First-principles data

* MoIr2 intermetallic (I41/amd, #141): SCAN+rVV10 (remark: doubtful: it includes the strain energy of another functional's geometry) formation energy per atom -0.3 eV atom⁻¹
* inverse perovskite Sr3SnO: SevenNet-l3i5 (machine-learned potential) formation energy per atom -1.5 eV atom⁻¹
* Co5GaAl4 intermetallic (P4/mmm, #123): SevenNet-l3i5 (machine-learned potential) formation energy per atom -0.6 eV atom⁻¹
* palladium platinum germanide (Pd2PtGe2) (Cmc21, #36): DFT (PBEsol) formation energy per atom -0.5 eV atom⁻¹
* Fr4SbAs5 (Cm, #8): HSE06 hybrid DFT formation energy per atom -0.4 eV atom⁻¹
* CaIrIn2 (Cmcm): vdW-DF-C09 (remark: doubtful: it includes the strain energy of another functional's geometry) formation energy per atom -0.4 eV atom⁻¹
* Ca2Au2MgZn3Ga2 (C2, #5): DFT (PBEsol) formation energy per atom -0.4 eV atom⁻¹
* K2In2IBr5 (P1, #1): DFT (PBEsol) formation energy per atom -1.2 eV atom⁻¹
* NbPo2H (R3m, #160), atomically thin sheet, 1 layer thick: MS-B86bl (remark: doubtful: it includes the strain energy of another functional's geometry) formation energy per atom -0.2 eV atom⁻¹
* Mg3Zn2Sn intermetallic (P4/mmm, #123): DFT (PBEsol) formation energy per atom -0.1 eV atom⁻¹
* hafnium nickel germanide (HfNiGe) (Pnma, #62): DFT (PBEsol) formation energy per atom -0.8 eV atom⁻¹
* silver(III) oxide (Fdd2, #43): SevenNet-l3i5 (machine-learned potential) formation energy per atom 0.1 eV atom⁻¹; vs experimental value: formation enthalpy = 33.9 kJ/mol (298 K)